{"compound": "zirconia (ZrO₂)", "space_group": "P4₂/nmc", "system": "(100) surface, film 14.3 angstroms in thickness", "method": "DFT-r2SCAN", "remark": "doubtful: the cells may differ in a second way, such as a distortion that only some of them made, so their differences needn't come from the stated change", "ionization potential (IP) [eV]": 6.05}
{"compound": "molybdenum diselenide (MoSe₂)", "system": "two-dimensional (2D) nanosheet", "method": "DFT-PBE", "ionization potential (IP) [eV]": 5.32}
{"compound": "Y2SSe2", "space_group": "P-6m2", "system": "(11-20) surface, 6.6 Å film", "method": "HSE06@PBE", "ionization potential (IP) [eV]": 4.22}
{"compound": "strontium chloride (SrCl₂)", "system": "(010)-oriented film, thickness: approx. 13 Å", "method": "revPBE+D3(BJ)", "ionization potential (IP) [eV]": 7.44}
{"compound": "tantalum niobium oxide TaNbO₅", "space_group": "Cm", "system": "(010) surface, film 7.7 angstroms in thickness", "method": "vdW-DF-C09", "ionization potential (IP) [eV]": 6.32}
{"compound": "scandium tantalum niobium oxide Sc₂TaNbO₈", "space_group": "Immm", "system": "(001) surface, film 3.4 angstroms in thickness", "method": "revPBE", "ionization potential (IP) [eV]": 5.92}
{"compound": "Sn2SSe3", "space_group": "Pm", "system": "sheet, 1 layer", "method": "rev-vdW-DF2", "remark": "doubtful", "ionization potential (IP) [eV]": 6.37}
{"compound": "InSbTe₃", "space_group": "R3m", "system": "two-dimensional (2D) nanosheet, layer number N = 1", "method": "PBE+D3(BJ)", "remark": "doubtful", "ionization potential (IP) [eV]": 4.80}
{"compound": "rock-salt CaTe", "space_group": "Fm-3m", "system": "(001) surface, 18.9 Å film", "method": "DFT-r2SCAN", "ionization potential (IP) [eV]": 4.82}
{"compound": "scandium copper sulfide ScCuS₂", "space_group": "P3m1", "system": "(112̄0) surface, film 3.7 angstroms in thickness", "method": "DFT-PBEsol", "ionization potential (IP) [eV]": 5.35}
{"compound": "aluminum chloride (AlCl₃)", "system": "neutral Cl vacancy (VCl) in a sheet, 32-atom supercell", "method": "DFT (LDA)", "ionization potential (IP) [eV]": 5.10}
{"compound": "TlBiSeTe", "space_group": "R3m", "system": "(11-20) surface, 6.6 Å film", "method": "HSE06@PBE", "ionization potential (IP) [eV]": 4.62}